Calculated properties

According to DLPNO-CCSD(T)/CBS//B3LYP-D4 plus ωB97M-V/SMD solvation, the aqueous cleavage of the Si-O bond of SiF3-OSi(OH)3 (a cluster model of SiO2) by F⁻ (3 further explicit waters, etchant at 1 mol/L, an alternative to the lowest path found, associative path) (remark: this method missed its lab check; rough, as a constrained structure stands in for a saddle) has a largest free energy barrier at 25 °C measured from the reactants or any preceding minimum of 65.1 kJ mol⁻¹. According to ωB97M-V/C-PCM//B3LYP-D4, the aqueous cleavage of the Si-Si bond of SiH(OH)-SiH2 in the ring SiH(OH)(SiH2)3 (a cluster model of amorphous silicon) by HF2⁻ (3 additional explicit H₂O, etchant at 1 mol L⁻¹, associative reaction path) (remark: this method missed its lab check) has a largest free energy barrier at 25 °C measured from the reactants or any preceding minimum of 46.6 kJ mol⁻¹ and a decadic logarithm of the Eyring–Polanyi rate per bond in s⁻¹ at 25 °C with etchant at 1 mol dm⁻³ of 4.6. At the ωB97M-V/C-PCM//B3LYP-D4 level, the aqueous cleavage of the Si-N bond of Si(NH2)2F-NHSiH3 (a cluster model of silicon nitride) by H2O2 (keeping its O-O bond) (3 additional explicit H₂O, etchant at 1 mol L⁻¹, associative reaction path) (remark: this method missed its lab check; probably overstates the barrier, as another protonated group would leave first; ωB97M-V's Si-N barriers are far below those from measured etch rates) shows a largest free energy barrier at 25 °C measured from the reactants or any preceding minimum of 64.3 kJ mol⁻¹ and a decadic logarithm of the Eyring–Polanyi rate per bond in s⁻¹ at 25 °C with etchant at 1 mol dm⁻³ of 1.5. According to ωB97M-V/SMD//B3LYP-D4, the aqueous cleavage of the Si-Cl bond of SiH(SiH3)2-Cl (a cluster model of silicon after a halogen's etch) by water (helped by HF) (3 further explicit waters, etchant at 1 mol/L, associative path) (remark: this method missed its lab check; rough, as its top isn't a saddle) has a largest free energy barrier at 25 °C measured from the reactants or any preceding minimum of 35.1 kJ mol⁻¹, a decadic logarithm of the Eyring–Polanyi rate per bond in s⁻¹ at 25 °C with etchant at 1 mol dm⁻³ of 6.7 and a log10 of the dilute-limit bimolecular TST rate constant per bond in M⁻¹ s⁻¹ at 25 °C of 6.7. According to ωB97M-V/C-PCM//B3LYP-D4, H$_3$PO$_4$-mediated In–P bond scission in the InP model cluster InCl$_2$(H$_2$O)-PH$_2$ in water (with 3 extra explicit water molecules and 1 M etchant, route where the new group first attaches to the metal) (remark: this method missed its lab check; the metal has fewer neighbors than in many solids, so may react far more easily than its film; the metal may hold too few waters; ωB97M-V's barriers on metals are below measured ones) has a largest free energy barrier at 25 °C measured from the reactants or any preceding minimum of 64.9 kJ mol⁻¹ and a decadic logarithm of the Eyring–Polanyi rate per bond in s⁻¹ at 25 °C with etchant at 1 mol dm⁻³ of 1.4. According to ωB97M-V/C-PCM//B3LYP-D4, the reaction of F⁻ with the GeH(GeH$_3$)$_2$–H cluster model of Ge that breaks the Ge–H bond in water (1 further explicit water, etchant at 1 mol/L, direct path with no adduct) (remark: this method missed its lab check; with so few waters the separated reactants lie too high, so the etchant seems too reactive; ωB97M-V's barriers for Ge and SiGe are far above those from measured etch rates) has a largest free energy barrier at 25 °C measured from the reactants or any preceding minimum of 162.4 kJ mol⁻¹ and a decadic logarithm of the Eyring–Polanyi rate per bond in s⁻¹ at 25 °C with etchant at 1 mol dm⁻³ of -15.7. At the PBE0-D3(BJ)/SMD//B3LYP-D4 level, Si-O cleavage by aqueous HF/H$_3$PO$_4$ in a Si(OSiH$_3$)(OH)$_2$-OSiH$_3$ cluster representing SiO$_2$ (explicit solvation by 3 extra waters, 1 molar etchant in preassociated form, associative channel) (remark: this method missed its lab check) shows a largest free energy barrier at 25 °C measured from the reactants or any preceding minimum of 64.3 kJ mol⁻¹ and a log10(k$_{Eyring}$/s⁻¹) per bond at 25 °C with 1 mol/L pre-associated etchant of 1.5. At the LC-ωPBE-D3(BJ)/SMD//B3LYP-D4 level, H$_3$O⁺-assisted hydrolysis of GaCl$_2$(H$_2$O)–AsH$_2$ (a cluster mimicking GaAs) at the Ga–As bond in water (hydrolysis in 1 M etchant with 3 extra explicit solvent waters) (remark: this method missed its lab check; the metal has fewer neighbors than in many solids, so may react far more easily than its film; the metal may hold too few waters; ωB97M-V's barriers on metals are below measured ones) shows a largest free energy barrier at 25 °C measured from the reactants or any preceding minimum of 51.1 kJ mol⁻¹ and a decadic logarithm of the Eyring–Polanyi rate per bond in s⁻¹ at 25 °C with etchant at 1 mol dm⁻³ of 3.8. At the r2SCAN-D4/SMD//B3LYP-D4 level, the reaction of the silicon oxynitride model cluster Si(NHSiH$_3$)(OSiH$_3$)(OH)-OSiH$_3$ with HF and H$_3$O⁺ in water to break the Si–O bond (3 additional explicit water molecules, 1 M preassociated etchant, alternative associative pathway, not the lowest path found) (remark: this method missed its lab check) shows a largest free energy barrier at 25 °C measured from the reactants or any preceding minimum of 51.6 kJ mol⁻¹. According to r2SCAN-D4/SMD//B3LYP-D4, Si-Si scission by OH⁻(aq) (Si model cluster: SiH$_2$(OH)-Si(SiH$_3$)$_3$) (3 additional explicit H₂O, etchant at 1 mol L⁻¹, associative reaction path) (remark: this method missed its lab check) has a largest free energy barrier at 25 °C measured from the reactants or any preceding minimum of 57.1 kJ mol⁻¹ and a decadic logarithm of the Eyring–Polanyi rate per bond in s⁻¹ at 25 °C with etchant at 1 mol dm⁻³ of 2.8. According to LC-ωPBE-D3(BJ)/SMD//B3LYP-D4, the aqueous cleavage of the W-O bond of WO2(OH)-OWO2OH (a cluster model of WO3) by H2SO4 (3 further explicit waters, etchant at 1 mol/L, its parts already together, an alternative to the lowest path found, a path on which the metal first binds the new group) (remark: this method missed its lab check; rough, as a constrained structure stands in for a saddle; the metal has fewer neighbors than in many solids, so may react far more easily than its film; the metal may hold too few waters; ωB97M-V's barriers on metals are below measured ones; forms with a further bridge, which can be much lower, were left out) has a largest free energy barrier at 25 °C measured from the reactants or any preceding minimum of 56.2 kJ mol⁻¹. At the PBE0-D3(BJ)/SMD//B3LYP-D4 level, silicon–oxygen bond rupture by F⁻ in water for the Si(OH)$_3$–OAl(OH)$_2$(H$_2$O) cluster representing aluminum silicate (with 3 extra explicit water molecules and 1 M etchant, via an associative route other than the lowest route identified) (remark: this method missed its lab check; the metal has fewer neighbors than in many solids, so may react far more easily than its film; the metal may hold too few waters; forms with a further bridge, which can be much lower, were left out) shows a largest free energy barrier at 25 °C measured from the reactants or any preceding minimum of 70.9 kJ mol⁻¹.